Q: What does TPSS give for Mg<sub>4</sub>HfZrTi<sub>2</sub>O<sub>12</sub> (R3, no. 146) (remark: doubtful: it includes the strain energy of another functional's geometry)?
A: The energy of mixing from Mg2ZrTiO6 and Mg2HfTiO6 in the R3 structure is 0.473 meV/atom.